Calculated properties

cesium lead fluoride (100) [Pm-3m] with a rubidium bromide (100) [Fm-3m] overlayer by r2SCAN+rVV10 => work of separation W_sep 0.387 J m-2, shortest interatomic distance across the interface 2.81 Å, interfacial dipole energy 0.925 eV
gallium nitride (0001)B [P63mc] with a lithium phosphate (101) [Pnma] overlayer, lattice match 2 by r2SCAN+rVV10 => work of separation W_sep 1.37 J m-2, shortest interatomic distance across the interface 1.88 Å
R3m MoS2(0001) on P63mc Al4SiC4(10-10) by r2SCAN+rVV10 => work of separation W_sep 0.910 J m-2, shortest interatomic distance across the interface 1.79 Å, interfacial dipole energy 0.875 eV
calcium sulfide (100) [Fm-3m]/iridium triphosphide (100) [Im-3] by r2SCAN+rVV10 with HSE06 band edges => E_v(CaS) - E_v(IrP3) -2.52 eV, E_c(CaS) - E_c(IrP3) 0.183 eV
Mn5FeCo2Ni4 (P4/mmm) by DFT-r2SCAN => net magnetic moment μ 2.33 μB/atom
InxGa1−xAs (x = 0.9375)/AlAs1−xSbx (x = 0.8125), strained to AlAs0.375Sb0.625 (001) by HSE06 + SOC => E_c(AlAs0.1875Sb0.8125) - E_c(In0.9375Ga0.0625As) 1.17 eV, E_v(In0.9375Ga0.0625As) - E_v(AlAs0.1875Sb0.8125) -0.150 eV, calculated band gap E_g of In0.9375Ga0.0625As 0.334 eV, calculated band gap E_g of AlAs0.1875Sb0.8125 1.36 eV
zinc gallate (110) [Fd-3m] with a barium bismuthate (10-1) [C2/m] overlayer by r2SCAN+rVV10 => work of separation W_sep 1.82 J m-2, shortest interatomic distance across the interface 1.85 Å, interfacial dipole energy -1.05 eV
CoNi7Si8 (P-1) by DFT-r2SCAN => ρ 6.08 g/cm³, ΔE vs. competing phases 2 meV/atom, E_coh 5.14 eV/atom, density of states at the Fermi level 0.24 per eV per atom
SiGe (110) [F-43m] with an yttrium dihydride (111) [Fm-3m] overlayer by r2SCAN+rVV10 (remark: this method failed a lab check: work of separation) => work of separation W_sep 1.87 J m-2
silicon triboride (100) [Imma] with a sodium fluoride (100) [Fm-3m] overlayer by r2SCAN+rVV10 => work of separation W_sep 0.507 J m-2, shortest interatomic distance across the interface 1.48 Å, interfacial dipole energy -2.52 eV
P63/mmc Na3Sb(10-11) on Pnna GeAsSe(001) by r2SCAN+rVV10 => work of separation W_sep 0.450 J m-2, shortest interatomic distance across the interface 2.82 Å, interfacial dipole energy -1.65 eV
Fm-3m Ba2MgWO6(100) on Pnma YCuS2(100) by r2SCAN+rVV10 with HSE06 band edges => E_v(Ba2MgWO6) - E_v(YCuS2) -3.19 eV, E_c(Ba2MgWO6) - E_c(YCuS2) -1.55 eV
aluminum nitride (10-10) [P63mc]/manganese phosphorus trisulfide (001) [C2/m] by r2SCAN+rVV10 with HSE06 band edges => E_v(AlN) - E_v(MnPS3) -0.0416 eV, E_c(AlN) - E_c(MnPS3) 2.62 eV
calcium iodide (0001) [P-3m1]/titanium dioxide (100) [P42/mnm] by r2SCAN+rVV10 with HSE06 band edges => E_v(CaI2) - E_v(TiO2) 1.56 eV, E_c(CaI2) - E_c(TiO2) 2.46 eV
(1 0 1) ZnGa2GeP4 surface (P-42m) by DFT-r2SCAN (remark: may be polar) => surface energy 0.94 J m-2
tantalum diboride (10-12) [P6/mmm] on barium telluride (100) [Fm-3m] by r2SCAN+rVV10 with HSE06 band edges (remark: this method failed a lab check: a barrier's change between two metals on one substrate) => E_c − E_F at the interface 0.264 eV, E_F − E_v at the interface 1.78 eV
nickel disilicide/gallium phosphide (100) interface by r2SCAN with HSE06 band edges (remark: this method failed a lab check: a barrier's change between two contacts on one III–V crystal; this method failed a lab check: a barrier's change between two nitrides or other such compounds on Si or Ge) => E_c − E_F at the interface 1.59 eV, E_F − E_v at the interface 0.641 eV
Fm-3m MgO(100) on I4/m CsAgO(110) by r2SCAN+rVV10 with HSE06 band edges => E_v(MgO) - E_v(CsAgO) -0.712 eV, E_c(MgO) - E_c(CsAgO) 3.25 eV
In0.1875Ga0.8125As0.25Sb0.75/In0.5Al0.5As0.9375Sb0.0625, strained to GaSb (001) by HSE06 + SOC => E_c(In0.5Al0.5As0.9375Sb0.0625) - E_c(In0.1875Ga0.8125As0.25Sb0.75) 0.0283 eV, E_v(In0.1875Ga0.8125As0.25Sb0.75) - E_v(In0.5Al0.5As0.9375Sb0.0625) 0.543 eV, calculated band gap E_g of In0.1875Ga0.8125As0.25Sb0.75 0.313 eV, calculated band gap E_g of In0.5Al0.5As0.9375Sb0.0625 0.884 eV
sodium (110) [Im-3m] on aluminum nitride (10-10) [P63mc], lattice match 2 by r2SCAN+rVV10 with HSE06 band edges (remark: this method failed a lab check: a barrier's change between two metals on one substrate) => E_c − E_F at the interface 2.36 eV, E_F − E_v at the interface 3.28 eV
potassium chloride (110) [Fm-3m]/gallium phosphide (110) [F-43m] by r2SCAN+rVV10 with HSE06 band edges => E_v(KCl) - E_v(GaP) -2.64 eV, E_c(KCl) - E_c(GaP) 1.74 eV
Cs3ScNb2O8 (P-3m1) by DFT-r2SCAN => elastic shear modulus 23 GPa, elastic modulus 59 GPa
P63mc AlN(11-20) on R-3m KDyS2(10-14) by r2SCAN+rVV10 with HSE06 band edges (remark: 4f levels left out) => E_v(AlN) - E_v(KDyS2) -0.559 eV, E_c(AlN) - E_c(KDyS2) 1.92 eV
magnesium antimonate (101) [P42/mnm] with an iridium (111) [Fm-3m] overlayer by r2SCAN+rVV10 (remark: this method failed a lab check: work of separation) => work of separation W_sep 1.20 J m-2
P63mc CdSe(10-10) on F-43m CdTe(110) by r2SCAN+rVV10 with HSE06 band edges => E_v(CdSe) - E_v(CdTe) -0.442 eV, E_c(CdSe) - E_c(CdTe) -0.276 eV
Sr3Ta4O12 (Im-3) by DFT-r2SCAN => net magnetic moment μ 0.00 μB/atom
lanthanum tantalate (001) [P21/c] with a magnesium fluoride (100) [P42/mnm] overlayer by r2SCAN+rVV10 => work of separation W_sep 1.33 J m-2, shortest interatomic distance across the interface 1.99 Å, interfacial dipole energy 2.53 eV
platinum (100) [Fm-3m] on boron carbide (010) [Cm] by r2SCAN+rVV10 with HSE06 band edges (remark: this method failed a lab check: a barrier's change between two metals on one substrate) => E_c − E_F at the interface 2.64 eV, E_F − E_v at the interface 1.14 eV
Ti6Sn2O (P-3m1) by DFT-r2SCAN => energy liberated by reaction with solid Al 0.63 eV per Al atom, first-step mass gain due to Al uptake 11.6 %
Im-3m Li(110) on P63/mmc Dy(10-10), fit 4 by r2SCAN+rVV10 => work of separation W_sep 1.35 J m-2, shortest interatomic distance across the interface 3.03 Å, work function difference (Li minus Dy) -0.252 eV
F-43m BeTe(110) on F-43m SiGe(110) by r2SCAN+rVV10 with HSE06 band edges => E_v(BeTe) - E_v(SiGe) -0.796 eV, E_c(BeTe) - E_c(SiGe) 0.580 eV
RbLaO2 (10-14) [R-3m] with a zinc oxide (11-20) [P63mc] overlayer by r2SCAN+rVV10 => work of separation W_sep 1.53 J m-2, shortest interatomic distance across the interface 2.00 Å, interfacial dipole energy 3.23 eV